Compound & Symmetry & Functional & Remark & Result & measured \\
\hline
hexagonal GaLuO3 & P63cm, no. 185 & DD-RSH-CAM with spin-orbit coupling & - & calculated band gap E_g 5.96 eV & - \\
monoclinic GaZn5Rh6 & C2/m, no. 12 & DFT (r2SCAN) & - & E_f -0.52 eV/atom & - \\
orthorhombic ZnFe2O4 (zinc ferrite) & Imma, no. 74 & r2SCAN+U & without scattering by spins & lattice thermal conductivity along the a axis at room temperature from the Boltzmann transport equation with r2SCAN+U 13.50 W/(m·K); lattice thermal conductivity along the b axis at room temperature (BTE, r2SCAN+U) 12.80 W/(m·K); κ_ph ∥ c (300 K, BTE, r2SCAN with Hubbard U) 12.08 W/(m·K); lattice thermal conductivity along the most conductive direction at room temperature (BTE, r2SCAN+U) 13.50 W/(m·K); κ_l,avg (300 K, isotopically pure, BTE, r²SCAN+U) 12.91 W/(m·K) & ZnFe2O4 (Fd-3m): thermal conductivity = 0.04 W/(cm K) (ceramic, 300 K, sintered at 1300 C, longitudinal heat flow) \\
YAlCO & P63mc & full matrix elements in PBEsol, on HSE06's bands & - & mobility of holes computed using the full matrix elements 41 cm² V⁻¹ s⁻¹ & - \\